{"compound": "gas-phase reaction Rh(acac)(C2H4)2 → Rh(C2H4)2 + acac", "system": "acac: acetylacetonato", "method": "a collision-limit estimate on PBE0-D3(BJ)", "remark": "not checked against measurements", "log10 of an upper bound on the high-pressure rate constant in s⁻¹ (200 °C)": -17.3, "log10 of an upper bound on the high-pressure rate constant in s⁻¹ (300 °C)": -10.5, "log10 of an upper bound on the high-pressure rate constant in s⁻¹ (400 °C)": -5.8}
{"compound": "the gas-phase reaction Ge(GeH3)Cl3 → GeCl3 + GeH3", "method": "a collision-limit estimate on PBE0-D3(BJ)", "remark": "not checked against measurements", "log10 of an upper bound on the high-pressure rate constant in s⁻¹ (200 °C)": -11.6, "log10 of an upper bound on the high-pressure rate constant in s⁻¹ (300 °C)": -6.3, "log10 of an upper bound on the high-pressure rate constant in s⁻¹ (400 °C)": -2.6}
{"compound": "gas-phase reaction GeH2(AsH3) → GeH2 + AsH3", "method": "a collision-limit estimate on CCSD(T)//PBE0-D3(BJ)", "remark": "not checked against measurements", "log10 of an upper bound on the high-pressure rate constant in s⁻¹ (200 °C)": 9.4, "log10 of an upper bound on the high-pressure rate constant in s⁻¹ (300 °C)": 10.6, "log10 of an upper bound on the high-pressure rate constant in s⁻¹ (400 °C)": 11.4}
{"compound": "gas-phase reaction GaH2(NiPr2) → GaH2 + NiPr2", "method": "a collision-limit estimate on CCSD(T)//PBE0-D3(BJ)", "remark": "not checked against measurements", "log10 of an upper bound on the high-pressure rate constant in s⁻¹ (200 °C)": -18.6, "log10 of an upper bound on the high-pressure rate constant in s⁻¹ (300 °C)": -12.1, "log10 of an upper bound on the high-pressure rate constant in s⁻¹ (400 °C)": -7.5}
{"compound": "the gas-phase reaction CoI2 → CoI + I", "method": "a collision-limit estimate on ωB97M-V//PBE0-D3(BJ)", "remark": "not checked against measurements; unsure, as CCSD(T) disagrees; spin-orbit coupling is treated only roughly", "log10 of an upper bound on the high-pressure rate constant in s⁻¹ (200 °C)": -12.7, "log10 of an upper bound on the high-pressure rate constant in s⁻¹ (300 °C)": -7.7, "log10 of an upper bound on the high-pressure rate constant in s⁻¹ (400 °C)": -4.1}
{"compound": "the gas-phase reaction B(CH2Ph)Cl2 → BCl2 + CH2Ph", "method": "a collision-limit estimate on ωB97M-V//PBE0-D3(BJ)", "remark": "not checked against measurements", "log10 of an upper bound on the high-pressure rate constant in s⁻¹ (200 °C)": -23.8, "log10 of an upper bound on the high-pressure rate constant in s⁻¹ (300 °C)": -16.2, "log10 of an upper bound on the high-pressure rate constant in s⁻¹ (400 °C)": -10.8}
{"compound": "gas-phase reaction [Zn(CF3)2]2 → 2 Zn(CF3)2", "method": "a collision-limit estimate on PBE0-D3(BJ)", "remark": "not checked against measurements; the dimer is a loose pair; at the collision or kT/h limit", "log10 of an upper bound on the high-pressure rate constant in s⁻¹ (200 °C)": 13.0, "log10 of an upper bound on the high-pressure rate constant in s⁻¹ (300 °C)": 13.1}
{"compound": "the gas-phase reaction GaBr3(OMe2) → GaBr3 + Me2O", "method": "a collision-limit estimate on r²SCAN-D4//PBE0-D3(BJ)", "remark": "not checked against measurements", "log10 of an upper bound on the high-pressure rate constant in s⁻¹ (200 °C)": 8.0, "log10 of an upper bound on the high-pressure rate constant in s⁻¹ (300 °C)": 9.7, "log10 of an upper bound on the high-pressure rate constant in s⁻¹ (400 °C)": 10.9}
{"compound": "the gas-phase reaction Ti(CF3)(NMe2)3 → Ti(CF3)(NMe2)2 + NMe2", "method": "a collision-limit estimate on CCSD(T)//PBE0-D3(BJ)", "remark": "not checked against measurements; a species has a lower, rearranged form", "log10 of an upper bound on the high-pressure rate constant in s⁻¹ (200 °C)": -20.5, "log10 of an upper bound on the high-pressure rate constant in s⁻¹ (300 °C)": -13.2, "log10 of an upper bound on the high-pressure rate constant in s⁻¹ (400 °C)": -8.2}
{"compound": "the gas-phase reaction GeCl3(SMe) → GeCl3 + SMe", "method": "a collision-limit estimate on ωB97M(2)//PBE0-D3(BJ)", "remark": "not checked against measurements", "log10 of an upper bound on the high-pressure rate constant in s⁻¹ (200 °C)": -14.9, "log10 of an upper bound on the high-pressure rate constant in s⁻¹ (300 °C)": -9.0, "log10 of an upper bound on the high-pressure rate constant in s⁻¹ (400 °C)": -4.9}
{"compound": "gas-phase reaction Pt(acac)2 → Pt(acac) + acac", "system": "acac: acetylacetonato", "method": "a collision-limit estimate on PBE0-D3(BJ)", "remark": "not checked against measurements", "log10 of an upper bound on the high-pressure rate constant in s⁻¹ (200 °C)": -28.2, "log10 of an upper bound on the high-pressure rate constant in s⁻¹ (300 °C)": -19.4, "log10 of an upper bound on the high-pressure rate constant in s⁻¹ (400 °C)": -13.1}
{"compound": "gas-phase reaction SiMe3(SiH3) → SiMe2(SiH3) + Me", "method": "a collision-limit estimate on PBE0-D3(BJ)", "remark": "not checked against measurements", "log10 of an upper bound on the high-pressure rate constant in s⁻¹ (200 °C)": -20.2, "log10 of an upper bound on the high-pressure rate constant in s⁻¹ (300 °C)": -13.4, "log10 of an upper bound on the high-pressure rate constant in s⁻¹ (400 °C)": -8.6}
{"compound": "gas-phase reaction Ni(C2Me2)(CO)3 → Ni(C2Me2)(CO)2 + CO", "system": "C2Me2: 2-butyne", "method": "a collision-limit estimate on PBE0-D3(BJ)", "remark": "not checked against measurements; at the collision or kT/h limit", "log10 of an upper bound on the high-pressure rate constant in s⁻¹ (400 °C)": 13.1}
{"compound": "gas-phase reaction SiPh(NMe2)3 → Si(NMe2)3 + Ph", "method": "a collision-limit estimate on CCSD(T)//PBE0-D3(BJ)", "remark": "not checked against measurements", "log10 of an upper bound on the high-pressure rate constant in s⁻¹ (200 °C)": -27.2, "log10 of an upper bound on the high-pressure rate constant in s⁻¹ (300 °C)": -18.8, "log10 of an upper bound on the high-pressure rate constant in s⁻¹ (400 °C)": -13.0}
{"compound": "the gas-phase reaction YCl2(OtBu) → YCl2 + OtBu", "method": "a collision-limit estimate on PBE0-D3(BJ)", "remark": "not checked against measurements", "log10 of an upper bound on the high-pressure rate constant in s⁻¹ (200 °C)": -34.8, "log10 of an upper bound on the high-pressure rate constant in s⁻¹ (300 °C)": -25.4, "log10 of an upper bound on the high-pressure rate constant in s⁻¹ (400 °C)": -18.9}
{"compound": "gas-phase reaction TaCl(OiPr)4 → TaCl(OiPr)3 + OiPr", "method": "a collision-limit estimate on r²SCAN-D4//PBE0-D3(BJ)", "remark": "not checked against measurements", "log10 of an upper bound on the high-pressure rate constant in s⁻¹ (200 °C)": -26.6, "log10 of an upper bound on the high-pressure rate constant in s⁻¹ (300 °C)": -18.4, "log10 of an upper bound on the high-pressure rate constant in s⁻¹ (400 °C)": -12.6}
{"compound": "gas-phase reaction Ge(SMe)4 → Ge(SMe)3 + SMe", "method": "a collision-limit estimate on CCSD(T)//PBE0-D3(BJ)", "remark": "not checked against measurements", "log10 of an upper bound on the high-pressure rate constant in s⁻¹ (200 °C)": -13.8, "log10 of an upper bound on the high-pressure rate constant in s⁻¹ (300 °C)": -7.9, "log10 of an upper bound on the high-pressure rate constant in s⁻¹ (400 °C)": -3.8}
{"compound": "gas-phase reaction Ru(C2H4)(CO)4 → Ru(CO)4 + C2H4", "method": "a collision-limit estimate on PBE0-D3(BJ)", "remark": "not checked against measurements", "log10 of an upper bound on the high-pressure rate constant in s⁻¹ (200 °C)": 4.8, "log10 of an upper bound on the high-pressure rate constant in s⁻¹ (300 °C)": 7.2, "log10 of an upper bound on the high-pressure rate constant in s⁻¹ (400 °C)": 8.9}
{"compound": "gas-phase reaction Ta(allyl)Cl4 → TaCl4 + allyl", "method": "a collision-limit estimate on PBE0-D3(BJ)", "remark": "not checked against measurements", "log10 of an upper bound on the high-pressure rate constant in s⁻¹ (200 °C)": 0.2, "log10 of an upper bound on the high-pressure rate constant in s⁻¹ (300 °C)": 3.5, "log10 of an upper bound on the high-pressure rate constant in s⁻¹ (400 °C)": 5.8}
{"compound": "gas-phase reaction Sn(OtBu)4 → Sn(OtBu)3 + OtBu", "method": "a collision-limit estimate on PBE0-D3(BJ)", "remark": "not checked against measurements", "log10 of an upper bound on the high-pressure rate constant in s⁻¹ (200 °C)": -13.1, "log10 of an upper bound on the high-pressure rate constant in s⁻¹ (300 °C)": -7.1, "log10 of an upper bound on the high-pressure rate constant in s⁻¹ (400 °C)": -2.9}
{"compound": "the gas-phase reaction Hf(NMe2)3(OCH2CF3) → Hf(NMe2)3 + OCH2CF3", "method": "a collision-limit estimate on ωB97M(2)//PBE0-D3(BJ)", "remark": "not checked against measurements", "log10 of an upper bound on the high-pressure rate constant in s⁻¹ (200 °C)": -38.6, "log10 of an upper bound on the high-pressure rate constant in s⁻¹ (300 °C)": -28.3, "log10 of an upper bound on the high-pressure rate constant in s⁻¹ (400 °C)": -21.1}
{"compound": "gas-phase reaction Si(nPr)(OMe)3 → Si(OMe)3 + nPr", "method": "a collision-limit estimate on PBE0-D3(BJ)", "remark": "not checked against measurements", "log10 of an upper bound on the high-pressure rate constant in s⁻¹ (200 °C)": -21.0, "log10 of an upper bound on the high-pressure rate constant in s⁻¹ (300 °C)": -13.8, "log10 of an upper bound on the high-pressure rate constant in s⁻¹ (400 °C)": -8.7}
{"compound": "gas-phase reaction InMe2(SiMe3) → InMe2 + SiMe3", "method": "a collision-limit estimate on ωB97M-V//PBE0-D3(BJ)", "remark": "not checked against measurements", "log10 of an upper bound on the high-pressure rate constant in s⁻¹ (200 °C)": -10.7, "log10 of an upper bound on the high-pressure rate constant in s⁻¹ (300 °C)": -5.6, "log10 of an upper bound on the high-pressure rate constant in s⁻¹ (400 °C)": -2.1}
{"compound": "gas-phase reaction SnF2(OH)2 → SnF(OH)2 + F", "method": "a collision-limit estimate on CCSD(T)//PBE0-D3(BJ)", "remark": "not checked against measurements", "log10 of an upper bound on the high-pressure rate constant in s⁻¹ (200 °C)": -34.2, "log10 of an upper bound on the high-pressure rate constant in s⁻¹ (300 °C)": -25.3, "log10 of an upper bound on the high-pressure rate constant in s⁻¹ (400 °C)": -19.0}